Formula & Symmetry & System & Functional & Remark & Result \\
\hline
AlMoFe$_2$ & No. 225 & (331) facet & DFT (r2SCAN) & - & surface energy 2.51 J/m2 \\
SiSe & Cmc21 & - & Boltzmann equation in r2SCAN+D4 & - & share of the lattice thermal conductivity that is tunnelling between modes at 300 K by the Boltzmann equation in r2SCAN 0.66 %; mean lattice thermal conductivity in r2SCAN with dispersion forces at 300 K 10.1 W/(m K); mean width of the phonons, as a share of their frequency, at 300 K by the Boltzmann equation in r2SCAN 1.46 %; lattice thermal conductivity in its worst direction at 300 K by the Boltzmann equation in r2SCAN 1.16 W/(m K); ratio of the best direction's lattice thermal conductivity to the worst's at 300 K by the Boltzmann equation in r2SCAN 13.12 \\
Bi$_4$Ag$_3$O$_{12}$ & No. 204 & - & r2SCAN+rVV10 & - & energy of formation -0.76 eV/atom \\
Sc$_5$GeTe$_4$ & No. 12 & - & r2SCAN+rVV10 & - & volume 24.4 Å³/atom \\
garnet-type Y$_2$Sr$_3$Ge$_3$O$_{12}$ & - & - & DFT (r2SCAN) & - & bulk modulus 113 GPa \\
Ti$_6$ON & No. 163 & (2$\bar{1}$$\bar{1}$4) facet & DFT (r2SCAN) & - & work function 3.37 eV \\
layered hexagonal MoMgN$_2$ & - & - & r2SCAN with the gap of HSE06, with independent particles & - & highest principal long-wave refractive index 3.44; energy of the single oscillator that stands for its dispersion 4.7 eV \\
thenardite-type silver sulphate & - & - & hybrid DFT (HSE06) & - & theoretical least direct gap 3.30 eV \\
AlTh & No. 63 & - & DFT (r2SCAN) & - & energy of formation -0.37 eV/atom \\
InLa$_3$Te$_6$ & No. 2 & - & r2SCAN+rVV10 & - & energy of formation -1.47 eV/atom \\
ZnNb$_4$Si & No. 124 & (102) facet & DFT (r2SCAN) & - & surface energy 2.52 J/m2 \\
Sn$_2$SiTe$_6$ & No. 15 & - & phonons at Γ and the response to a field (r2SCAN+rVV10) & - & static permittivity, as AMSET was given it 14.5; polar phonon's effective energy 11 meV \\
AgMn4Se8 & F-43m & (100) surface & DFT (r2SCAN) & - & surface energy 0.24 J/m2 \\
ZnBeTe2 & P-4m2 & - & derived from AMSET without the carriers' screening of phonons (r2SCAN's bands fitted to HSE06's, with spin-orbit coupling), and from the phonons' Boltzmann equation (r2SCAN+rVV10) & - & peak figure of merit with electrons at 300 K for the calculated lattice 0.0053 \\
TiNiSb & F-43m & - & DFT (r2SCAN) & - & share of the positive part of the expansion at 300 K that modes with a negative Grüneisen parameter cancel, by r2SCAN 0.00 %; mean linear thermal expansion at 300 K in the full quasi-harmonic approximation by r2SCAN 11.3 10⁻⁶/K \\
Ga$_3$Se$_2$S$_2$ & No. 12 & - & DFT (r2SCAN) & - & theoretical band gap 0.00 eV \\
Sc3Sb2Se & Immm & - & r2SCAN+rVV10 & - & shear modulus 48 GPa; Young's modulus 118 GPa \\
Bi2MgMnO6 & P21/c & - & r2SCAN+U & - & largest atomic moment 2.60 μB; magnetisation 0.00 T; lead of parallel spins over the best other order -4 meV per magnetic atom \\
HgKP$_3$O$_9$ & No. 19 & - & r2SCANh & - & energy of formation -2.13 eV/atom \\
Ce2ThO6 & Immm & - & DFT (r2SCAN) & - & theoretical band gap 2.13 eV \\
Ir$_3$PrB$_2$ & No. 191 & - & DFT (r2SCAN) & - & density 14.88 g/cm³; energy above competing phases 37 meV/atom; states at Fermi level 0.37 per eV per atom \\
Pt$_3$Se$_4$ & No. 166 & - & r2SCAN+D4 & - & share of the heat-carrying phonons' scattering that is by four-phonon collisions at 300 K by the Boltzmann equation in r2SCAN 5.0 %; free path beyond which half of the heat is carried at 300 K by the Boltzmann equation in r2SCAN 72.3 nm \\
BaRh2Si9 & C2/c & - & DFT (r2SCAN) & - & lattice thermal conductivity along a at 300 K by the Boltzmann equation in r2SCAN 6.33 W/(m K); lattice thermal conductivity along b at 300 K by the Boltzmann equation in r2SCAN 3.78 W/(m K); lattice thermal conductivity along c at 300 K by the Boltzmann equation in r2SCAN 7.18 W/(m K); free path beyond which half of the heat is carried at 300 K by the Boltzmann equation in r2SCAN 90.6 nm; mean lattice thermal conductivity with one isotope of each element at 300 K by the Boltzmann equation in r2SCAN 5.81 W/(m K); share of the heat-carrying phonons' scattering that is by four-phonon collisions in r2SCAN at 300 K 4.25 % \\
Ga$_3$CdBa & No. 119 & - & DFT (r2SCAN) & - & shear modulus 31 GPa; Young's modulus 77 GPa \\
CdP$_4$ (cadmium tetraphosphide) & No. 14 & - & DFT (r2SCAN) & - & bulk modulus 64 GPa \\
TaNbB & Cmcm & spin-orbit: if heavy & derived from Eliashberg theory (on r2SCAN's linear response, with PBEsol's spin-orbit correction) & - & thermodynamic critical field at 0 K 5 mT \\
MnAg$_2$GeTe$_4$ & No. 121 & - & DFT (r2SCAN) & - & net moment 0.00 μB/atom \\
SnHgRb$_2$S$_4$ & No. 5 & - & at 1550 nm, r2SCAN carried to HSE06's gap by Miller's rule & - & largest phase-matched effective d at 1550 nm 9.74 pm/V; d for like polarisations at 1550 nm in the best direction 15.88 pm/V; powder's d at 1550 nm 8.92 pm/V; phase-matched d²/n³ at 1550 nm 10.89 pm²/V² \\
ordered Ga$_{0.2}$Al$_{0.8}$Sb & No. 44 & (152) facet & DFT (r2SCAN) & - & surface energy 0.64 J/m2 \\
CaPtP & Pmc21 & (120) surface & r2SCAN+rVV10 & - & surface energy 1.40 J/m2 \\
ZrTaC2 & R-3m & - & the Boltzmann equation for a metal (on r2SCAN's electron-phonon coupling, with PBEsol's spin-orbit correction) & - & mean free path of electrons at 300 K in r2SCAN, with any correction for spin-orbit coupling 6.1 nm; phonon-limited resistivity at 300 K 17.75 μΩ cm; resistivity at 300 K of a square wire 8 nm wide in r2SCAN, with any correction for spin-orbit coupling 30.8 μΩ cm; Drude lifetime of the electrons at 300 K in r2SCAN, with any correction for spin-orbit coupling 7.2 fs; ratio of the highest to the lowest resistivity by direction in r2SCAN, with any correction for spin-orbit coupling 1.15; phonon-limited resistivity at 300 K along the best direction in r2SCAN, with any correction for spin-orbit coupling 16.19 μΩ cm \\
Mg$_2$Nd$_3$Sb$_3$ & No. 193 & - & r2SCAN+rVV10 & 4f moments left out & net moment 0.00 μB/atom \\